First-principles data

Crystal & System & Theory & Remark & Result \\
\hline
interstitial O near the interface of HfO2/SiO2 on Si(110) & 4.0 Å into the amorphous HfO2 from interface 3, the second interface of SiO2 with HfO2, bonded to 2 Hf + 1 O at charge 0, bonded to 3 Hf at charge -2 & HSE06 & one site in one model; one charge is only metastable; the defect moves or rebonds away from this site; its depth differs with its charge; this method missed its lab check & ε(0/-2) − E$_{VBM}$, Si -1.42 eV; CTL (0/-2) depth below the Si CBM 2.54 eV; thermodynamic charge-state transition energy (0/-2) measured from the valence band top of amorphous HfO$_{2}$ 1.29 eV; E$_{CBM}$(a-HfO$_{2}$) − ε(0/-2) 4.27 eV; thermodynamic charge-state transition energy (0/-2) measured from the valence band top of amorphous SiO$_{2}$ 1.83 eV; E$_{CBM}$(a-SiO$_{2}$) − ε(0/-2) 5.65 eV \\
a Si vacancy near the interface of Si2N2O on Si(001) & 9.0 Å into the Si from interface 2, at a site bonded to 4 Si & HISS & one site in one model; a nearby site is lower; a lower state of another sort isn't counted; a broken-symmetry spin state; the same calculation in HSE06 missed its lab check & ε(+1/0) − E$_{VBM}$, Si 0.24 eV \\
O vacancy near an interface of the Hf$_{0.5}$Zr$_{0.5}$O$_{2}$/SiO$_{2}$/Si(001) stack & 1.3 Å from the lower Si(001) interface (interface 4) into the amorphous SiO$_{2}$, bonded to 2 Si atoms & HSE06 & one site in one model; one charge is only metastable; this method missed its lab check & ε(+1/0) − E$_{VBM}$, Si -0.94 eV; CTL (+1/0) depth below the Si CBM 2.07 eV; thermodynamic charge-state transition energy (+1/0) measured from the valence band top of amorphous Hf$_{0.5}$Zr$_{0.5}$O$_{2}$ 2.35 eV; E$_{CBM}$(a-Hf$_{0.5}$Zr$_{0.5}$O$_{2}$) − ε(+1/0) 2.96 eV; thermodynamic charge-state transition energy (+1/0) measured from the valence band top of amorphous SiO$_{2}$ 2.85 eV; E$_{CBM}$(a-SiO$_{2}$) − ε(+1/0) 4.62 eV \\
interstitial H near the HfO$_{2}$/Si(001) interface & 0.5 Å into the Si from interface 2, the lower (001) face of Si against HfO2, bonded to 1 O at charge +1, bonded to 2 Hf at charge -1 & HSE06 & one site in one model; one charge is only metastable; its depth differs with its charge; this method missed its lab check & ε(+1/0) − E$_{VBM}$, Si 2.31 eV; CTL (+1/0) depth below the Si CBM -1.19 eV; thermodynamic charge-state transition energy (+1/0) measured from the valence band top of amorphous HfO$_{2}$ 5.18 eV; E$_{CBM}$(a-HfO$_{2}$) − ε(+1/0) 0.38 eV; ε(0/-1) − E$_{VBM}$, Si -0.54 eV; CTL (0/-1) depth below the Si CBM 1.67 eV \\
interstitial H near the SiO$_{2}$/Si(110) interface & 1.3 Å inside a-SiO$_{2}$ from interface 1, Si coordination number 2 (q = +1) and 1 (q = -1) & HSE06 & one site in one model; a metastable level; its rebonding leaves an atom further out short of a bond; its depth differs with its charge; this method missed its lab check & ε(+1/0) − E$_{VBM}$, Si 1.02 eV; CTL (+1/0) depth below the Si CBM 0.11 eV; thermodynamic charge-state transition energy (+1/0) measured from the valence band top of amorphous SiO$_{2}$ 4.55 eV; E$_{CBM}$(a-SiO$_{2}$) − ε(+1/0) 2.92 eV \\
nitrogen vacancy near the Si$_{3}$N$_{4}$/Si(001) interface & 2.1 Å from interface 1 on the amorphous Si$_{3}$N$_{4}$ side & r²SCAN & one site in one model; a lower state of another sort isn't counted; the same calculation in HSE06 missed its lab check & ε(+1/0) − E$_{VBM}$, Si 0.31 eV \\
interstitial Si near the interface of Si4O5N2 on Si(001) & 4.4 Å into the amorphous Si4O5N2 from interface 1, bonded to 1 N + 1 O at charge +2, bonded to 1 H + 1 N + 1 O + 1 Si at charge 0 & r²SCAN & one site in one model; one charge is only metastable; the same calculation in HSE06 missed its lab check & ε(+2/+1) − E$_{VBM}$, Si -0.66 eV \\
interstitial H near the Al$_{2}$O$_{3}$/Si(001) interface & interface 2 (lower (001) face of Si, against Al$_{2}$O$_{3}$), 7.9 Å into the Si, coordinated by 2 Si in charge state +1 and by 1 Si in charge state -1 & r²SCAN & one site in one model; a metastable level in HSE06; the same calculation in HSE06 missed its lab check & ε(0/-1) − E$_{VBM}$, Si 0.54 eV \\